WC gives manganese(II) iodide (No. 164) (remark: not the ground state) a largest local spin magnetic moment μ$_{spin}$ of 4.478 Bohr magnetons. Measurements on it find an ordered moment of 4.6 μB (CdI2 type, for Mn, helimagnetic phase).
DFT (PBE) predicts that the (100) surface of Al1 As4 Ga4 Sb1 (No. 44) (6.2 Å film) has a surface energy γ of 0.6 J m⁻².
HSEsol gives the (10-10) surface of Ga1 N3 Sc2 (No. 164) (10.9 Å film) an electron affinity (EA) of 3.0 eV.
DFT (PBEsol) predicts that a sheet of Mo2S2SeTe (remark: doubtful) has an ionisation energy of 4.9 eV.
PET-OMat-S+D3(BJ) (machine-learned potential) predicts that Al1 As6 Ga2 In3 (No. 1) has a formation energy of -0.2 eV atom⁻¹.
HSE06@PBE predicts that alpha-molybdenum trichloride has a calculated largest E$_{g}$ near the Fermi energy of 2.773 eV, a calculated energy gap between occupied and unoccupied states of 2.773 eV and a largest local spin magnetic moment μ$_{spin}$ of 1.539 Bohr magnetons.
HSE06@PBE predicts that the (110) surface of chalcopyrite magnesium germanium phosphide (4.1 Å film) has an electron affinity (EA) of 4.0 eV.
PW91 gives the (11-20) surface of ordered AlP$_{0.5}$Sb$_{0.5}$ (No. 160) (6.2 Å film) a calculated bandgap energy of 0.0 eV.
RPBE gives C3 Fe9 Ge1 In2 (No. 164) (remark: doubtful: it includes the strain energy of another functional's geometry) a formation energy of 0.1 eV atom⁻¹.
DFT-LDA gives a nanosheet of Bi1 Sb1 Te3 (No. 160) (1 layer) a cleavage energy E$_{cl}$ of 0.4 J m⁻².
DFT (PBEsol) gives a slab model of the (010) surface of ordered W$_{0.5}$Mo$_{0.5}$ (about 9 Å thick ({110} on the underlying cubic axes), with Nb for the outermost Mo) a workfunction of 4.7 eV.
PET-OMat-S (machine-learned potential) gives ordered Cd$_{0.5}$Zn$_{0.5}$Se (No. 115) an average volume per atom of 27 Å3/atom.